HSE06+D3 predicts that AlFrHBr3 in Pnma has a formation energy of -1.3 eV/atom. DFT-r2SCAN gives Fe3Sr2O6Cl in P-42_1m a formation energy of -2.2 eV/atom. DFT-r2SCAN gives SrMnCoSi2 in P4/mmm a formation energy of -0.4 eV/atom. DFT-r2SCAN gives SbTeCl in P3m1 a formation energy of -0.5 eV/atom. DFT-PBE gives CoMo4B3 in I4/mcm a formation energy of -0.4 eV/atom. DFT-PBE predicts that GdCs9Te6 in Cm has a formation energy of -1.1 eV/atom. r2SCAN+D4 gives PtTeCl in P-1 (non-spin-polarized) a formation energy of -0.5 eV/atom. DFT-r2SCAN predicts that EuNbN2 in Fd-3m has a formation energy of -1.3 eV/atom. r2SCANh predicts that ThLaN2Cl in P3m1 has a formation energy of -2.2 eV/atom. r2SCAN+rVV10 predicts that CdAgTlTe2 in Pnma (non-spin-polarized) has a formation energy of -0.3 eV/atom. DFT-r2SCAN gives NaSiBO4 in P6_3 (non-spin-polarized) a formation energy of -2.7 eV/atom. DFT-r2SCAN predicts that Ta3Mn8Al5 in Pm-3m has a formation energy of -0.2 eV/atom. DFT-r2SCAN predicts that Lu2TeO6 in P-31c has a formation energy of -2.7 eV/atom. DFT-r2SCAN gives AlGaMn in I4mm a formation energy of -0.1 eV/atom. r2SCAN+U+rVV10 gives PdNi2O3 in P-3m1 a formation energy of -0.9 eV/atom. DFT-r2SCAN gives NbCrGdN4 in Amm2 a formation energy of -1.1 eV/atom. DFT-r2SCAN predicts that KSi2N3 in Pbcn has a formation energy of -1.1 eV/atom. DFT-r2SCAN predicts that LaOs2Al2C in P4/mmm has a formation energy of -0.3 eV/atom. r2SCAN+rVV10 predicts that NaRuIF5 in P-1 has a formation energy of -2.0 eV/atom. DFT-PBE predicts that BeMg2TeF4 in I-42d has a formation energy of -2.7 eV/atom. r2SCAN+rVV10 gives ordered Bi2Te1.5Se1.5 in P-3m1 a formation energy of -0.4 eV/atom. DFT-r2SCAN predicts that Cs2SeF6 in Fm-3m has a formation energy of -2.4 eV/atom. DFT-r2SCAN gives NaGeAsO5 in Pbam a formation energy of -1.6 eV/atom. r2SCAN+rVV10 gives MgTeO3 in P1 a formation energy of -1.9 eV/atom.